{"compound": "(101) surface of α-cristobalite SiO2 with 4.9 Q³ silanols/nm²", "system": "band of the C-H stretch of CH bonded to two C and O (one mode per cell) at the reacting site after the step O-HfCl3* + iPrOH → O-HfCl2(OiPr)* + HCl (earlier: HfCl4 binds at O-H and loses Cl as HCl), 1.6 nm² per periodic cell", "method": "rev-vdW-DF2", "remark": "not checked against measurements; the product may have lower forms", "IR intensity per cell with the field normal to the surface [km/mol]": 14}